Calculated properties

1. AlN, Ag atom occupying an Al lattice site, charge +1, spin 3/2, about C3v symmetry, nucleus: N with 3 Al at 1.88 to 1.90 Å and 1 Ag at 2.12 Å, 2.12 Å from the atom with the most spin, mean of 3 alike: hybrid DFT (HSE06) ¹⁴N A-tensor eigenvalue of smallest magnitude -1.66 MHz, intermediate-magnitude principal value of the ¹⁴N hyperfine tensor -2.19 MHz, largest-magnitude principal value of the ¹⁴N hyperfine tensor 21.1 MHz, core contribution to A_iso(¹⁴N) -8.71 MHz